We ran r2SCAN on an O atom (bonded to 2 Ga and 1 Zn at 1.88 to 1.94 Å) in amorphous InGaZnO<sub>4</sub> (defect-free quenched configuration #3) (remark: such values missed their lab check; a learned potential made the glass) and found that its NQCC C_Q for ¹⁷O is 5.26 MHz and its asymmetry parameter η of the electric field gradient tensor is 0.49.